Within r2SCAN, HfPdAg (I4mm, tetragonal) is found to have a V/N of 17.6 Å^3/atom.
Within r2SCAN, ScNbO4 (I41/a, tetragonal) is found to have a calculated density of 4.70 g cm⁻³, an energy above the convex hull of competing phases of 38 meV per atom and an atomisation energy per atom of 6.96 eV atom⁻¹.
CoNiGa2Ge (P3m1) was studied in r2SCAN, where its V/N equals 13.4 Å^3/atom.
Within r2SCAN, Rb2BaHgF6 (P21/c) is found to have a calculated density of 5.04 g cm⁻³, an energy above the convex hull of competing phases of 52 meV per atom and an atomisation energy per atom of 3.80 eV atom⁻¹.
Within r²SCAN+U, Sr2NiMnO6 (Fm-3m, cubic) is found to have a calculated density of 5.66 g cm⁻³, an energy above the convex hull of competing phases of 107 meV per atom and a density of states at the Fermi level of 0.55 per eV per atom.
MnICl (P3m1, trigonal) was studied in r²SCAN+rVV10, where its largest atom-resolved magnetic moment equals 4.44 μ_B, its net magnetization equals 0.00 T and its energy of the lowest non-ferromagnetic order relative to the ferromagnetic state equals -2 meV per magnetic atom.
MgAs4 (P41212, tetragonal) was studied in HSE06, where its calculated smallest direct band-gap energy Eg,dir equals 1.50 eV.
Within r2SCAN, rutile (TiO2) is found to have a calculated density of 4.25 g cm⁻³ and an atomisation energy per atom of 6.77 eV atom⁻¹. Experimentally, TiO2 (P42/mnm) has a density of 4.24 g/cm³ (rutile) and a cohesive energy of 458 kcal/mol (rutile).